Computed values

1. the reaction CCCCC* → CCC* + C2* on Al/Rh-terminated RhAl(110): RPBE//rev-vdW-DF2 (remark: not checked against measurements) reaction energy (each species adsorbed separately) 0.58 eV
2. gas-phase dissociation EtCHO → CH2CHO + CH3, parent molecule: propanal: PBE0-D3(BJ)//ωB97X-D3(BJ) (remark: not checked against measurements) bond dissociation energy at 0 K 3.43 eV
3. amorphous 1:3:2 indium-gallium-zinc oxide, O atom (bonded to 2 Ga and 2 Zn at 1.86 to 2.13 Å), pristine, quenched model 5: LAK on r2SCAN geometries (remark: such values missed their lab check; a learned potential made the glass) quadrupole coupling C_Q of ¹⁷O -2.37 MHz
4. reaction Rh(cod)* → Rh(cyclo[CH2CH2CHCHCH2CHCHCH])* + H* on Rh(211), cod: 1,5-cyclooctadiene: RPBE//rev-vdW-DF2 activation barrier from the adsorbed reactant 0.69 eV
5. gas-phase H₂O activation by CuCl through oxidative addition to yield CuH(OH)Cl: ωB97X-D3(BJ) (remark: a species has a lower, rearranged form; a species is a high-lying triplet, not what would really form) O-H distance (broken bond, in the product) 2.71 Å, O-H Mayer bond order (broken bond, in the product) 0.05, Cu-O distance (new bond in the product) 1.76 Å, Cu-O Mayer bond order (new bond in the product) 1.00, Cu-H distance (new bond in the product) 1.62 Å, Cu-H Mayer bond order (new bond in the product) 0.61
6. cobalt–indium neutral-atom pair in isolation, lowest state found, head-on (180° c.m. scattering), c.m. energies: scalar-relativistic ωB97M-V (remark: not checked against measurements) distance of closest approach (at 1000 eV) 0.613 Å, distance of closest approach (at 3000 eV) 0.4408 Å
7. diffusion of the Si self-interstitial along the coincidence interface of Si-terminated CoSi2(111) with bcc Ta(110), matched at 5:8 surface cells, rotated by 24.7°, Ta strained by 0.5% and -1.5%: PBEsol (remark: the same calculation in r2SCAN missed its lab check; an idealized interface; metastable, as the host can rebuild around the defect; the defect's lowest form includes an antisite, and might come apart) segregation energy from the same defect in bulk CoSi2 (negative if bound) -0.43 eV
8. OH⁻ attack on an Al(OH)₂(H₂O)-SbH₂ cluster representing AlSb with Al–Sb bond rupture in aqueous medium, hydrolytic pathway, 1 M etchant, 3 added explicit waters: LC-ωPBE-D3(BJ)/SMD//B3LYP-D4 (remark: this method missed its lab check; the metal has fewer neighbors than in many solids, so may react far more easily than its film; the metal may hold too few waters; ωB97M-V's barriers on metals are below measured ones) Gibbs energy barrier at 25 °C (largest rise from the reactants or any minimum reached first) 9.9 kJ/mol, log10 of the Eyring rate per bond in s⁻¹ (25 °C, 1 mol/L of etchant) 11.1
9. Ru(101̄5) slab with an Al(CH₃) adsorbate layer, lateral cell area: 1.35 nm²: RPBE//rev-vdW-DF2 (remark: not checked against measurements; a forced packing, past saturation) mean formation energy per adsorbate (12.6 per nm², against Al(s), CH4(g) and H2(g)) 0.02 eV
10. gas-phase DEA pathway from Bi(OH)₃ to the fragment anion OH⁻ and its neutral counterpart Bi(OH)₂: CCSD(T)//ωB97X-D3(BJ) (remark: not checked against measurements) thermochemical threshold energy at 0 K 1.64 eV
11. the gas-phase dissociative electron attachment e⁻ + AgMe → Ag⁻ + CH3: r2SCAN-D4//ωB97X-D3(BJ) (remark: not checked against measurements) thermochemical threshold energy at 0 K 0.52 eV
12. Si₂H₆* + Cl* → SiH₃SiH₂* + HCl* on Ru/Si-terminated CsCl-type RuSi(110): harmonic transition-state theory on RPBE//rev-vdW-DF2 (remark: an adsorbate has partly split) log10 of the forward rate constant in s⁻¹ (200 °C, per site at unit coverages) 5.7, log10 of the forward rate constant in s⁻¹ (300 °C, per site at unit coverages) 6.9, log10 of the forward rate constant in s⁻¹ (400 °C, per site at unit coverages) 7.8
13. amorphous form of HfF₄, reaction Hf* + 4 F* + 2 SiH4(g) → Hf vacancy + HfH2F2(g) + 2 SiH3F(g) at a top Hf atom (originally bonded to 6 F), A = 1.39 nm² per surface cell: rev-vdW-DF2//r2SCAN+rVV10 (remark: r2SCAN+rVV10 missed its lab check on which materials etch; one site of one small amorphous model) overall reaction energy per atom removed 4.40 eV
14. *Ru(C₂H₅)Cl₃ → *RuCl₃ + *C₂H₅ on the Al-terminated (100) facet of RuAl: harmonic transition-state theory on rev-vdW-DF2 (remark: this method missed its lab check on barriers; a bond is so stretched that an adsorbate may be little more than its pieces) log10 of the backward rate constant in s⁻¹ (300 °C, per site at unit coverages) 3.3
15. α-cristobalite SiO₂(101) surface with 4.9 single silanol groups per nm², band of the Si-O stretch of OH bonded to Si (mixed with the motion of the slab's own bonds; bend of OH bonded to Si; the higher in wavenumber of 2 such; one mode per cell) at the reacting site before the step O-MoCl4* + H2O → O-MoCl3(OH)* + HCl (earlier: MoCl5 binds at O-H and loses Cl as HCl), A_cell = 1.6 nm²: PBEsol mean length of the stretching bonds 1.632 Å
16. gas-phase dissociative electron attachment e⁻ + InHMe → InH⁻ + CH3: CCSD(T)//ωB97X-D3(BJ) (remark: not checked against measurements) thermochemical threshold energy at 0 K 0.76 eV
17. wurtzite GaN doped with 4.17% B on the cation sites, ε = +3% (biaxial), (0001) film, Ga₄₆B₂N₄₈ SQS supercell, collective wurtzite-to-wurtzite inversion via the layered-hexagonal geometry: LDA (remark: the same calculation in r2SCAN+rVV10 missed its lab check; real films switch at far lower fields) intrinsic coercive field from the path's steepest slope (forward) 36.4 MV/cm, intrinsic coercive field from the path's steepest slope (backward) 36.6 MV/cm
18. non-crystalline Al₂O₃ with 7.2 surface OH groups per square nanometer, reaction O-H* + MoCl5 → O-MoCl4* + HCl at a full inhibitor layer of pyrrole (bound by pyrrole + OH* → C4H4N* + H2O; 2.7 per nm²), less one molecule per cell,, 1.11 nm² supercell, gas pressure 10 Pa: transition-state theory on optB88-vdW//r2SCAN+rVV10 (remark: not checked against measurements; an unconfirmed saddle; one patch of a glass that a learned potential made; the slab has a lower form; with estimated vibrations) Arrhenius activation energy of the reaction from the adsorbed state (400 °C) 0.89 eV, log10 of the rate constant of the reaction from the adsorbed state in s⁻¹ (400 °C) 6.6, log10 of the reverse rate constant in s⁻¹ (400 °C) 10.4, log10 of the reaction probability per collision (400 °C) 0.0
19. Al3Zr (I4/mmm), Al vacancy, the 4c Al site, D023 structure: PBEsol + defect scattering theory (remark: not checked against measurements) residual resistivity in the dilute limit (averaged over directions) 19.2 μΩ cm per at.%
20. orthorhombic TiNiGe (Pnma, no. 62), relaxed using the r2SCAN functional, b the shortest axis and c the longest: PBEsol ballistic conductance per area (across the (111) plane) 0.0744 ×10¹⁵ S/m²
21. the reaction Ir(cyclo[CH2CHCHCHCHCH])(EtCp)* → Ir(EtCp)* + cyclo[CH2CHCHCHCHCH]* on Ir(211): r2SCAN+rVV10//rev-vdW-DF2 (remark: the same calculation in rev-vdW-DF2 missed its lab check; close to its periodic image, so may depend on the cell's size; an earlier saddle may be higher) activation barrier from the adsorbed reactant 0.09 eV
22. H-terminated AlN(0001̄), reaction H* + H* → H2(g) (recombinative desorption) at two neighbouring top atoms (N-H and N-H), three out of four top-layer atoms carry H, 1.00 nm² simulation cell: transition-state theory on rev-vdW-DF2//r2SCAN+rVV10 (remark: r2SCAN+rVV10 missed its lab check on barriers; a spin crossing wasn't calculated; its electronic state is in doubt; the path was followed in a higher electronic state) log10 of the rate constant of crossing the barrier in s⁻¹ (1100 °C) -2.9, log10 of the rate constant of crossing the barrier in s⁻¹ (1350 °C) -0.2, log10 of the rate constant of crossing the barrier in s⁻¹ (1600 °C) 1.9
23. H-covered Si(110) surface, apart from the reacting sites, reaction Si2H6(g) → Si2H5* + H* (dissociative adsorption) at two top atoms that surface each other across a trough (bare Si and bare Si), lateral cell area of 1.25 nm²: r2SCAN+rVV10 (remark: this method missed its lab check on barriers; a barrierless path may exist) activation barrier (from the adsorbed state) 0.15 eV, transition-state energy (relative to the separated reactants) -0.11 eV, reverse barrier 2.35 eV, overall barrier (largest rise from any state to a later one) 0.15 eV
24. unimolecular decomposition of C₂F(g) to C2(g) and F(g), parent molecule: fluoroethynyl radical: ωB97M-V//ωB97X-D3(BJ) (remark: not checked against measurements; unsure, as CCSD(T) disagrees) bond dissociation energy at 0 K 5.04 eV
25. rhombohedral ZnInGaO₄ (R3m, no. 160), W at the Ga position, ordered cell, defect charge +3, defect density 1e20 cm⁻³, scattering by free carriers not included: r2SCAN + T-matrix and Boltzmann transport (remark: this method missed its lab check on dopants that give free carriers; the real, disordered material conducts heat much less well) mean phonon-defect scattering rate from the mass change alone (0.5 THz) 0.016 ns⁻¹, mean phonon-defect scattering rate from the mass change alone (1 THz) 0.27 ns⁻¹, mean phonon-defect scattering rate from the mass change alone (1.5 THz) 1.8 ns⁻¹, mean phonon-defect scattering rate from the mass change alone (2 THz) 7.2 ns⁻¹, mean phonon-defect scattering rate from the mass change alone (3 THz) 16 ns⁻¹, mean phonon-defect scattering rate from the mass change alone (4 THz) 45 ns⁻¹
26. 4H-SiC (P63mc), Mg on Si's site, 4H polytype, quasi-cubic (k) Si site, charge -2: r2SCAN on-site force constant of Mg (softest direction) 13.4 eV/Å², on-site force constant of Mg (intermediate direction) 15.1 eV/Å², on-site force constant of Mg (stiffest direction) 15.1 eV/Å²
27. ligand-exchange channel of the gas-phase TaCl₅ + SiH₃N(CH₃)₂ reaction leading to Ta(N(CH₃)₂)Cl₄ + SiH₃Cl: r2SCAN-D4//ωB97X-D3(BJ) (remark: not checked against measurements) activation enthalpy at 298 K (from separated reactants, singlet path) 16.9 kJ/mol
28. amorphous 2:1:1 indium-gallium-zinc oxide, In atom (bonded to 5 O and 1 H; to 6 O without the defect; 2.07 Å from the defect) at an O vacancy holding two H (charge +2; as one H on metal and a hydroxyl; the missing O was bonded to 2 In and 2 Zn; nearest metals Zn at 1.9 Å, In at 2.2 Å, In at 2.2 Å, Zn at 2.6 Å and Zn at 3.5 Å): r2SCAN (remark: not checked against measurements; a learned potential made the glass; without the cell's charged background, about 0.2 eV higher per unit of positive charge; with the core hole its sign may differ) initial-state In 1s binding-energy shift (relative to its element's mean in the defect-free film) 0.51 eV, initial-state In 1s binding-energy shift (relative to the same atom without the defect) 0.47 eV
29. [Cu(H₂O)₄]⁺(aq) + C₄H₁₃N₃(aq) ⇌ [Cu(C₄H₁₃N₃)(H₂O)]⁺(aq) + 3 H₂O, ligand, in any protonation state: diethylenetriamine: PBE0-D3(BJ)/SMD//B3LYP-D4 with no outer waters (remark: the same calculation in ωB97M-V/SMD missed its lab check; the method's mean absolute error on like measurements is 8.8 log units) log10 of the binding constant at 25 °C 18.1
30. an isolated pair of neutral Ga and W atoms, lowest electronic state found: scalar-relativistic r2SCAN highest occupied orbital energy (1.4 Å apart) -4.99 eV, highest occupied orbital energy (1.5 Å apart) -4.64 eV, highest occupied orbital energy (1.6 Å apart) -4.36 eV, highest occupied orbital energy (1.8 Å apart) -4.55 eV, highest occupied orbital energy (2 Å apart) -4.09 eV, highest occupied orbital energy (2.2 Å apart) -3.76 eV
31. reaction Ru(CO)(NH₃)⁺(g) → Ru(NH₃)⁺(g) + CO(g): ωB97M-V//ωB97X-D3(BJ) (remark: not checked against measurements; unsure, as CCSD(T) disagrees; a ground state's spin is unsure) dissociation energy at 0 K 1.60 eV
32. As in place of one Al atom in the top plane of the Al/Co-terminated CoAl(110) surface: BEEF-vdW on rescaled rev-vdW-DF2 geometries (remark: the same calculation in rev-vdW-DF2 missed its lab check on pure metals) substitution energy (As taken from gaseous AsH3 minus 3/2 H2, Al returned to solid Al) -0.92 eV, segregation energy (from the like site 4.1 Å deep, negative if this site is favored) -1.66 eV